Computed values

[a hydrogen-like model (on r2SCAN's band mass)] chalcopyrite As₂BeGe, point defect Ga(Ge) (remark: a hydrogen-like estimate): Ga's acceptor level above the valence-band top = 0.04 eV, defect's deepest level, from the nearer band edge = 0.04 eV
[r²SCAN] SrSi4O9 (space group Ama2): density = 2.90 g/cm³, energy above competing phases = 43 meV/atom, cohesive energy = 6.33 eV/atom
[r²SCAN] As₂MgO₅ (space group P1̄): formation energy = -1.76 eV per atom
[r²SCAN] CeO₁₆Ti₇ (space group Cm): magnetic moment = 0.00 μB per atom